Computed values

| crystal | system | functional | remark | result |
|---|---|---|---|---|
| decomposition of CH₃CH₂OH* into CH₃CHOH* and H* over Ir(111) with MeCp preadsorbed at 1.9 × 10¹⁴ cm⁻² | simulation cell of 1.61 nm² in the surface plane | rev-vdW-DF2 | - | dTS(C-H), breaking bond 1.54 Å; ν‡ (magnitude of the imaginary frequency, fixed slab) 807 cm⁻¹; Q_ads^TS (Bader, net) 0.03 e; ZPE difference between transition state and initial state -0.16 eV |
| loss of one H atom from adsorbed CH₃CH₂CH₃ to the Si/Ti-terminated Ti₅Si₃(0001) surface, leaving CH₃CH₂CH₂* and H* | - | rev-vdW-DF2 | the program warned about an electronic state | dTS(C-H), breaking bond 1.46 Å; ν‡ (magnitude of the imaginary frequency, fixed slab) 891 cm⁻¹; Q_ads^TS (Bader, net) -0.60 e; ZPE difference between transition state and initial state -0.14 eV |
| reaction of adsorbed cyclo[C(O)CH₂CH₂CCHCH₂CH₂CH] with adsorbed O to adsorbed cyclo[C(O)CCH₂CH₂CHCCH₂CH₂] and OH on Pt(111) | - | rev-vdW-DF2 | - | dTS(C-H), breaking bond 1.37 Å; length of the forming H-O bond in the transition state 1.26 Å; ν‡ (magnitude of the imaginary frequency, fixed slab) 1384 cm⁻¹; Q_ads^TS (Bader, net) -0.71 e; ZPE difference between transition state and initial state -0.15 eV |
| the reaction CHCC* → CCC* + H* on Si-terminated Mo5Si3(110) | - | rev-vdW-DF2 | - | dTS(C-H), breaking bond 1.58 Å; ν‡ (magnitude of the imaginary frequency, fixed slab) 969 cm⁻¹; Q_ads^TS (Bader, net) -2.11 e; ZPE difference between transition state and initial state -0.13 eV |
| the reaction Ni(C2H5)Cl* → Ni(C2H4)Cl* + H* on Al-terminated Ni2Al3(10-11) | - | rev-vdW-DF2 | the barrier may be too low, as DFT didn't follow the whole path | dTS(C-H), breaking bond 1.54 Å; ν‡ (magnitude of the imaginary frequency, fixed slab) 847 cm⁻¹; Q_ads^TS (Bader, net) -2.53 e; ZPE difference between transition state and initial state -0.07 eV |
| H-transfer step from adsorbed CH₃CCH to the Rh(100) surface, CH₃CCH* → CH₂CCH* + H* | - | rev-vdW-DF2 | - | dTS(C-H), breaking bond 1.51 Å; ν‡ (magnitude of the imaginary frequency, fixed slab) 836 cm⁻¹; Q_ads^TS (Bader, net) -0.30 e; ZPE difference between transition state and initial state -0.14 eV |
| reaction NiCp(NO)* → Ni(cyclo[CCHCHCHCH])(NO)* + H* on Ni/Si-terminated NiSi(111) precovered with 1.9 (Cp) per nm² | simulation cell of 1.54 nm² in the surface plane | rev-vdW-DF2 | - | dTS(C-H), breaking bond 1.53 Å; ν‡ (magnitude of the imaginary frequency, fixed slab) 1309 cm⁻¹; Q_ads^TS (Bader, net) -2.71 e; ZPE difference between transition state and initial state -0.20 eV |
| decomposition of surface-bound CH₃CH(CH₃)OH to surface-bound CH₃CH(CH₂)OH and H on Ru(0001) with 5.9 coadsorbed CH₃ per nm² | simulation cell of 1.02 nm² in the surface plane | rev-vdW-DF2 | - | dTS(C-H), breaking bond 1.50 Å; ν‡ (magnitude of the imaginary frequency, fixed slab) 988 cm⁻¹; Q_ads^TS (Bader, net) -0.15 e; ZPE difference between transition state and initial state -0.13 eV |
| CH₃CHCHC(ads) → CH₃CCHC(ads) + H(ads) on Al/Cu-terminated θ-CuAl₂(101) | - | rev-vdW-DF2 | the surface itself rearranges | dTS(C-H), breaking bond 1.56 Å; ν‡ (magnitude of the imaginary frequency, fixed slab) 1039 cm⁻¹; Q_ads^TS (Bader, net) -2.56 e; ZPE difference between transition state and initial state -0.20 eV |
| decomposition of surface-bound CH₃CH(CH₃)OH to surface-bound CH₃CH(CH₂)OH and H on Mo(110) with 2.7 coadsorbed CH₂CHCH₂ per nm² | simulation cell of 1.12 nm² in the surface plane | rev-vdW-DF2 | - | dTS(C-H), breaking bond 1.51 Å; ν‡ (magnitude of the imaginary frequency, fixed slab) 1012 cm⁻¹; Q_ads^TS (Bader, net) -0.42 e; ZPE difference between transition state and initial state -0.17 eV |
| the reaction CH3N(C)CH2CNCH* → CH3N(C)CH2CNC* + H* on Co(0001) | - | rev-vdW-DF2 | - | dTS(C-H), breaking bond 1.60 Å; ν‡ (magnitude of the imaginary frequency, fixed slab) 697 cm⁻¹; Q_ads^TS (Bader, net) -1.04 e; ZPE difference between transition state and initial state -0.11 eV |